DFT results

| crystal | space group | system | functional | remark | ΔE$_{sub}$ [eV] |
|---|---|---|---|---|---|
| SSe$_{3}$Zn$_{4}$ | P$\bar{4}$m2 | Cd$_\text{Zn}$ defect (next to 4 Se), 1 in every 16 substituted | r2SCAN+rVV10 | - | 0.38 |
| ZrCuSiP | P4/nmm | Zn substituting for Cu, 1 in 8 | GGA-PBEsol | doubtful | 0.70 |
| hexagonal GaS | - | Ge$_\text{Ga}$ defect, 1 in every 16 substituted | r2SCAN+rVV10 | doubtful | 2.20 |
| In$_{2}$N$_{3}$Sc | P$\bar{3}$m1 | Mg$_\text{Sc}$ defect, 1 in every 4 substituted | HSE | doubtful: it includes the strain energy of another functional's geometry | 4.06 |
| Au$_{6}$LaSi$_{2}$ | P4/mmm | In$_\text{Si}$ defect, 1 in every 8 substituted | PET-MAD-S 1.6 (machine-learned potential) | - | 0.43 |
| RhTa$_{5}$ | P4/mmm | Mn$_\text{Ta}$ defect (site 2 of 3), 1 in every 20 substituted | GGA-PBEsol | - | 0.73 |
| ScPd5Te | P4/mmm | Br substituting for Te, 1 in 4 | HSE | - | 1.75 |
| B$_{2}$BeC$_{2}$ | Pmmn | Al$_\text{B}$ defect (site 3 of 3), 1 in every 16 substituted | DFT-LDA | doubtful: it includes the strain energy of another functional's geometry | 3.79 |
| Nb5Te4 | I4/m | Re substituting for Nb (12-fold site), 1 in 25 | GGA-PBEsol | - | 1.46 |
| FeLiO$_{6}$Sn$_{2}$ | C2/c | Cd$_\text{Fe}$ defect, 1 in every 4 substituted | r2SCAN+rVV10 | not the ground state; doubtful: it includes the strain energy of another functional's geometry | 2.21 |
| ReMo3S4Se4 | Imm2 | molybdenum-site tungsten (next to 4 S and 2 Se), 1 out of 6 | HSE | doubtful: it includes the strain energy of another functional's geometry | 0.26 |
| cubic AlN | F$\bar{4}$3m | Ni$_\text{Al}$ defect, 1 in every 27 substituted | HSE | - | 4.42 |
| Cu3SbSe4 | I-42m | Si substituting for Cu (site 2 of 2), 1 in 24 | r2SCAN+D4+SOC | doubtful: it includes the strain energy of another functional's geometry | 0.57 |
| rutile SnO2 | P42/mnm | Te substituting for Sn, 1 in 8 | r²SCAN | doubtful | 3.56 |
| MgBi2O6 | P42/mnm | Ag substituting for Bi, 1 in 8 | mBEEF | doubtful: it includes the strain energy of another functional's geometry | 5.06 |
| Cu$_{4}$RbSe$_{3}$ | P4/mmm | Au$_\text{Cu}$ defect, 1 in every 16 substituted | optB88-vdW | doubtful: it includes the strain energy of another functional's geometry | 0.54 |
| Mg2RuH4 | Cmcm | Rh substituting for Ru, 1 in 8 | GGA-PBEsol | - | 0.22 |
| Ca6Pd5 | C2/m | Au substituting for Pd (site 1 of 3), 1 in 15 | MACE-MPA-0 (machine-learned potential) | - | -0.21 |
| Ag$_{3}$Cs$_{3}$P$_{2}$ | R$\bar{3}$m | Cd$_\text{Ag}$ defect, 1 in every 12 substituted | BEEF-vdW | doubtful: it includes the strain energy of another functional's geometry | 0.85 |
| Al$_{2}$CuFePt$_{2}$Ti$_{2}$ | P$\bar{4}$m2 | Ag$_\text{Cu}$ defect, 1 in every 4 substituted | GGA-PBEsol | - | 0.58 |
| PtSSe$_{7}$Sn$_{3}$ | P1 | Te$_\text{Se}$ defect (site 7 of 7), 1 in every 14 substituted | r2SCAN+rVV10 | - | 0.69 |
| Br$_{2}$I$_{4}$Sn$_{3}$ | P$\bar{3}$m1 | Ag$_\text{Sn}$ defect (next to 3 Br and 3 I), 1 in every 12 substituted | r2SCAN+rVV10 | - | 1.38 |
| Cd$_{7}$Te$_{8}$Zn | P3m1 | Cl$_\text{Te}$ defect (site 3 of 8), 1 in every 24 substituted | HSE | doubtful: it includes the strain energy of another functional's geometry | 0.78 |
| Hg$_{2}$S$_{3}$SeZn$_{2}$ | Cm | Bi$_\text{Se}$ defect, 1 in every 4 substituted | PET-OMat-S (machine-learned potential) | - | 2.32 |
| Ge$_{5}$SY$_{8}$ | I$\bar{4}$ | Al$_\text{Ge}$ defect (site 2 of 2), 1 in every 10 substituted | r²SCAN | - | 1.61 |
| CuLa$_{2}$O$_{4}$ | Cmce | Al$_\text{Cu}$ defect, 1 in every 4 substituted | GGA-PBEsol | - | -5.20 |
| tetragonal O$_{3}$SrTi | - | Br$_\text{O}$ defect (6-fold site), 1 in every 24 substituted | HSE | doubtful: it includes the strain energy of another functional's geometry | 5.81 |
| InNa$_{5}$O$_{4}$ | Pmmn | F$_\text{O}$ defect (site 1 of 2), 1 in every 16 substituted | GGA-PBEsol | - | -0.79 |
| Au$_{12}$Ba | C2/m | Cd$_\text{Au}$ defect (site 2 of 3), 1 in every 24 substituted | r²SCAN | - | -0.52 |
| AlC$_{4}$RuTi$_{6}$ | P$\bar{6}$m2 | Si$_\text{Al}$ defect, 1 in every 4 substituted | optB88-vdW | doubtful: it includes the strain energy of another functional's geometry | -0.27 |
| Cs$_{3}$Hg$_{2}$RbSn$_{2}$ | Pm | Ba$_\text{Rb}$ defect, 1 in every 4 substituted | GGA-PBEsol | doubtful | -0.35 |
| CGa$_{2}$NTi$_{4}$ | P$\bar{3}$m1 | Pb$_\text{Ti}$ defect (next to 3 C), 1 in every 16 substituted | AM05 | doubtful: it includes the strain energy of another functional's geometry | 5.33 |